DFT results

Crystal & Space group & System & Functional & Remark & Result \\
\hline
VPd$_{3}$ & No. 221 & - & hybrid DFT (HSE06) & not the ground state; doubtful: the run may have ended in a false, metastable or unconverged electronic or spin state & electronic density of states near the Fermi level (within about 0.4 eV) 0.734 states/eV per atom; spin polarisation of the electronic states near the Fermi level 41.39 %; maximum local spin moment 2.047 μ_B \\
SrRu2GeAs & I4mm & neutral As vacancy, 25-atom cell & r²SCAN+SOC & - & electronic density of states near the Fermi level (within about 0.4 eV) 0.506 states/eV per atom \\
LaPtSi$_{2}$ & No. 63 & neutral $\mathrm{Vac_{La}}$ center, 32 atoms/cell & DFT (PBEsol) & - & electronic density of states near the Fermi level (within about 0.4 eV) 0.412 states/eV per atom \\
MnGaGe & No. 129 & $\mathrm{Sn_{Mn}}$ center, site fraction 1/8 & DFT (PBEsol) & - & electronic density of states near the Fermi level (within about 0.4 eV) 0.619 states/eV per atom; spin polarisation of the electronic states near the Fermi level -32.70 %; total spin magnetic moment of the cell 9.26 μ_B; maximum local spin moment 2.068 μ_B \\
InMnTiS$_{3}$ & No. 63 & - & MGGAC & not the ground state; doubtful & electronic density of states near the Fermi level (within about 0.4 eV) 0.332 states/eV per atom; spin polarisation of the electronic states near the Fermi level -75.57 %; maximum local spin moment 4.151 μ_B \\
ScZr$_{3}$O & No. 166 & $\mathrm{Hf_{Zr}}$ center, site fraction 1/21 & DFT (PBEsol) & - & electronic density of states near the Fermi level (within about 0.4 eV) 0.963 states/eV per atom \\
Ti$_{4}$GaC$_{2}$As & No. 187 & $\mathrm{Nb_{Ti}}$ center (site 2 of 2), site fraction 1/16 & hybrid DFT (HSE06) & - & electronic density of states near the Fermi level (within about 0.4 eV) 0.357 states/eV per atom \\
Pt$_{5}$Ni$_{3}$Si$_{8}$ & No. 6 & $\mathrm{Ru_{Ni}}$ center (site 1 of 3), site fraction 1/6 & hybrid DFT (HSE06) & - & electronic density of states near the Fermi level (within about 0.4 eV) 0.177 states/eV per atom \\